First-principles data

Compound & Space group & System & Functional & Remark & Formation energy [eV] \\
\hline
La2Ni3AuAs4 & P-4m2 & neutral La vacancy, 30-atom cell, from the pure elements & DFT (PBEsol) & - & 4.33 \\
Y5Rh2Pt & Fmmm & neutral Pt-on-Rh antisite, 32-atom cell, from the pure elements & r²SCAN+rVV10 & - & -0.89 \\
SnGaNi & F$\bar{4}$3m & O$_{i}^{0}$, supercell size: 24 atoms, reference: pure elements & DFT (r2SCAN) & - & 1.48 \\
ZnPd$_{14}$Nb & P4/mmm & V$_{Pd}^{0}$ (site 4 of 5), supercell size: 32 atoms, reference: pure elements & DFT (PBEsol) & - & 1.46 \\
BiPb$_3$Pt & P4$_2$/mnm & V$_{Pb}^{0}$ (4-fold site), supercell size: 40 atoms, reference: pure elements & DFT (PBEsol) & doubtful & 1.28 \\
Pd6CuGa & P4/mmm & neutral Pd-on-Ga antisite, 32-atom cell, from the pure elements & r²SCAN+rVV10 & - & 1.48 \\
Ir$_3$Ti$_2$Zr$_3$ & P6$_3$/mcm & Ti$_{Ir}^{0}$, supercell size: 32 atoms, reference: pure elements & PET-OMAD-S (machine-learned potential) & - & 2.38 \\
Ga$_2$PtRh$_3$ & P2/m & Rh$_{Ga}^{0}$, supercell size: 24 atoms, reference: pure elements & hybrid DFT (HSE06) & doubtful: it includes the strain energy of another functional's geometry & 2.38 \\
Pt$_5$Rh$_6$Ta & Cmmm & V$_{Pt}^{0}$ (site 2 of 3), supercell size: 36 atoms, reference: pure elements & hybrid DFT (HSE06) & doubtful: it includes the strain energy of another functional's geometry & 2.52 \\
Hf$_2$ScBa$_3$O$_9$ & P$\bar{3}$m1 & V$_{O}^{0}$ (next to 1 Hf and 1 Sc), supercell size: 30 atoms, reference: pure elements & DFT (PBEsol) & doubtful & 0.47 \\
TiCuAl & P-6m2 & neutral Ti vacancy, 36-atom cell, from the pure elements & r²SCAN+rVV10 & - & 2.85 \\
TeSO$_4$ & Cc & V$_{O}^{0}$ (site 1 of 4), supercell size: 24 atoms, reference: pure elements & SevenNet-0 (machine-learned potential) & - & 2.49 \\
RhLaAsO & P4/nmm & V$_{As}^{0}$, supercell size: 32 atoms, reference: pure elements & DFT (PBEsol) & - & 2.10 \\
MnFe2ZnN & P4/mmm & neutral Fe-on-Zn antisite, 30-atom cell, from the pure elements & DFT (PBEsol) & - & 0.91 \\
AuLaOS & Cmme & V$_{Au}^{0}$, supercell size: 32 atoms, reference: pure elements & DFT (r2SCAN) & - & 0.76 \\
Ru8GeSi7 & P4/mmm & neutral Si vacancy (site 1 of 5), 32-atom cell, from the pure elements & DFT (PBEsol) & - & 1.88 \\
Al$_7$Pd$_2$Hf$_3$ & C2/m & V$_{Hf}^{0}$ (20-fold site), supercell size: 36 atoms, reference: pure elements & OFR2 & doubtful: it includes the strain energy of another functional's geometry & 3.27 \\
K3ZnF6 & I4/m & neutral Li interstitial, 30-atom cell, from the pure elements & vdW-DF3-opt1 & doubtful: it includes the strain energy of another functional's geometry & -4.91 \\
hP16-WB$_3$ & - & V$_{W}^{0}$ (site 1 of 2), in the boron-rich limit, using a cell of 48 atoms & DFT (r2SCAN) & - & 4.60 \\
InTa$_2$Se$_2$S$_2$ & Cm & Se$_{In}^{0}$, supercell size: 35 atoms, reference: pure elements & vdW-DF-C09 & doubtful: it includes the strain energy of another functional's geometry & 0.86 \\
Ag$_2$Mg$_4$Ca & P4$_2$/mnm & V$_{Ca}^{0}$, supercell size: 28 atoms, reference: pure elements & SevenNet-l3i5 (machine-learned potential) & - & 1.90 \\
Bi$_5$Au$_3$Sb & P31m & V$_{Bi}^{0}$ (12-fold site), supercell size: 27 atoms, reference: pure elements & DFT (PBEsol) & - & 0.73 \\
VHf$_6$Sb$_2$ & P31m & v$_{Sb}^{0}$, supercell size: 27 atoms, reference: pure elements & hybrid DFT (HSE06) & doubtful: it includes the strain energy of another functional's geometry & 4.00 \\
Ni$_5$Co$_5$Fe$_2$ & C2/m & H$_{i}^{0}$, supercell size: 36 atoms, reference: pure elements & MACE-MPA-0 (machine-learned potential) & - & -0.01 \\
PbSnS2 & R-3m & neutral Pb-on-S antisite (next to 6 Pb), 32-atom cell, from the pure elements & PET-OMat-S (machine-learned potential) & - & 2.94 \\
Mg$_4$SrBa$_3$ & P4/mmm & V$_{Ba}^{0}$ (14-fold site), supercell size: 32 atoms, reference: pure elements & DFT (r2SCAN) & - & 1.63 \\
Cr4AgZnS8 & I-4m2 & neutral Zn-on-Cr antisite, 28-atom cell, from the pure elements & MACE-MPA-0 (machine-learned potential) & - & 1.11 \\
AuIr$_3$Ca$_2$Ge$_4$ & P$\bar{4}$m2 & Xe$_{i}^{0}$, supercell size: 30 atoms, reference: pure elements & r²SCAN+SOC & doubtful: it includes the strain energy of another functional's geometry & 7.48 \\
CuNiNb$_6$ & I4/mmm & V$_{Nb}^{0}$ (next to 2 Cu, 10 Nb and 2 Ni), supercell size: 32 atoms, reference: pure elements & DFT (PBEsol) & - & 2.64 \\
HgCd$_3$Mg$_2$S$_6$ & Cm & Hg$_{Mg}^{0}$ (site 2 of 2), supercell size: 36 atoms, reference: pure elements & DFT (r2SCAN) & - & 2.89 \\
WV$_6$Si & Pm$\bar{3}$ & v$_{Si}^{0}$, supercell size: 32 atoms, reference: pure elements & hybrid DFT (HSE06) & doubtful: it includes the strain energy of another functional's geometry & 5.68 \\
Pd$_2$Sr$_3$As$_3$ & P2$_1$/m & V$_{Sr}^{0}$ (9-fold site), supercell size: 32 atoms, reference: pure elements & DFT (PBEsol) & - & 3.47 \\